RhBa8As3Br4 (R-3m)
functional: r²SCAN+rVV10
electric field gradient Vzz at Rh: -0.139 ×10²¹ V/m²
η of the EFG at Rh: 0.00
electric field gradient Vzz at As: 3.64 ×10²¹ V/m²
η of the EFG at As: 0.18
absolute value of eQV_zz/h at the arsenic nucleus: 27.4 MHz
highest ν_NQR(As): 13.8 MHz

Sn3Ca7O2 (Cmmm)
functional: r2SCAN
electric field gradient Vzz at O: -0.92 ×10²¹ V/m²
η of the EFG at O: 0.50
absolute value of eQV_zz/h at the oxygen nucleus: 0.571 MHz
highest ν_NQR(O): 0.164 MHz

Pa6P2Te3S (C2/m)
functional: r²SCAN+rVV10
electric field gradient Vzz at P: 0.65 ×10²¹ V/m²
η of the EFG at P: 0.04
electric field gradient Vzz at S: 0.23 ×10²¹ V/m²
η of the EFG at S: 0.17
absolute value of eQV_zz/h at the sulfur nucleus: 0.394 MHz
highest ν_NQR(S): 0.198 MHz

TcMg2Sc2 (I4/mmm)
functional: r2SCAN
electric field gradient Vzz at Sc: 1.98 ×10²¹ V/m²
η of the EFG at Sc: 0.00
absolute value of eQV_zz/h at the scandium nucleus: 10.6 MHz
highest ν_NQR(Sc): 2.26 MHz
electric field gradient Vzz at Mg: -0.32 ×10²¹ V/m²
η of the EFG at Mg: 0.00